[PBE0-D3(BJ)] gaseous TiI4: Ti-I bond distance, center to ligand = 2.528 angstrom, IAO atomic charge at the Ti center = 0.85 e, q_Bader(Ti), central atom = 1.71 e
[ωB97X-D3(BJ)] first-order saddle point on the gas-phase ligand-exchange pathway from TiI₄ + BCl₃ to TiClI₃ + BCl₂I, singlet channel, step 1 out of 2: distance between the Ti and I atoms whose bond is broken in the reaction = 2.61 angstrom, bond order (Mayer) of the Ti–I bond broken on going from reactants to products = 1.00, distance between the B and Cl atoms whose bond is broken in the reaction = 1.83 angstrom, bond order (Mayer) of the B–Cl bond broken on going from reactants to products = 1.02, Ti-Cl bond distance (bond that forms during the reaction) = 2.70 angstrom, Mayer bond index of the Ti-Cl bond that the reaction creates = 0.37
[ωB97X-D3(BJ)] the product complex of the gas-phase ligand exchange TiI4 + Zn(C2H5)2 → Ti(C2H5)I3 + Zn(C2H5)I, singlet: distance between the Ti and I atoms whose bond is broken in the reaction = 2.79 angstrom, bond order (Mayer) of the Ti–I bond broken on going from reactants to products = 0.72, distance between the Zn and C atoms whose bond is broken in the reaction = 4.77 angstrom, bond order (Mayer) of the Zn–C bond broken on going from reactants to products = 0.00, Ti-C bond distance (bond that forms during the reaction) = 2.04 angstrom, Mayer bond index of the Ti-C bond that the reaction creates = 1.12
[ωB97X-D3(BJ)] the gas-phase ligand exchange TiF4 + AlI3 → TiF3I + AlFI2: Ti-I bond length in the first product (bond formed by the reaction) = 2.52 angstrom, MBO of the newly formed Ti–I bond in product 1 = 1.19, Hirshfeld atomic charge of titanium in product 1 = 0.66 e, new Al–F bond length in the second product = 1.64 angstrom, Mayer bond order (MBO) of the newly formed Al–F bond in the second product = 1.14, Hirshfeld (stockholder) charge on the second product's Al atom = 0.50 e
[ωB97X-D3(BJ)] bimolecular gas-phase exchange TiCl₄ + AlI₃ → TiCl₃I + AlClI₂: Ti-I bond length in the first product (bond formed by the reaction) = 2.50 angstrom, MBO of the newly formed Ti–I bond in product 1 = 1.30, Hirshfeld atomic charge of titanium in product 1 = 0.36 e
[ωB97X-D3(BJ)] gaseous TiI2, name: titanium diiodide: centre-to-ligand Ti–I distance = 2.582 angstrom, θ_I-Ti-I = 180 degrees
[ωB97X-D3(BJ)] first-order saddle point on the gas-phase ligand-exchange pathway from TiI₄ + TiCl₄ to TiClI₃ + TiCl₃I, singlet channel, step 1 out of 2: distance between the Ti and I atoms whose bond is broken in the reaction = 2.55 angstrom, bond order (Mayer) of the Ti–I bond broken on going from reactants to products = 1.10, distance between the Ti and Cl atoms whose bond is broken in the reaction = 2.21 angstrom, bond order (Mayer) of the Ti–Cl bond broken on going from reactants to products = 1.01, Ti-Cl bond distance (bond that forms during the reaction) = 3.15 angstrom, Mayer bond index of the Ti-Cl bond that the reaction creates = 0.13
[ωB97X-D3(BJ)] TiI₄ + HCOOH → Ti(HCOO)I₃ + HI (gas-phase protonolysis): d(Ti-I) for the reacting bond of reactant 1 = 2.49 angstrom, Ti-I Mayer BO (reacting bond, reactant 1) = 1.33, net charge on the Ti atom in reactant 1 by Hirshfeld partitioning = 0.17 e, length of the hydrogen–oxygen bond that reacts in the second reactant = 0.97 angstrom, second-reactant Mayer bond order for the H–O bond that undergoes reaction = 0.95
[ωB97X-D3(BJ)] TiI₄ + N₂H₄ → Ti(NH₂NH)I₃ + HI protolysis transition state in the gas phase, singlet channel, step 2 out of 2: distance between the Ti and I atoms whose bond is broken in the reaction = 4.46 angstrom, bond order (Mayer) of the Ti–I bond broken on going from reactants to products = 0.04, distance between the H and N atoms whose bond is broken in the reaction = 1.42 angstrom, bond order (Mayer) of the H–N bond broken on going from reactants to products = 0.27, Ti-N bond distance (bond that forms during the reaction) = 1.95 angstrom, Mayer bond index of the Ti-N bond that the reaction creates = 1.40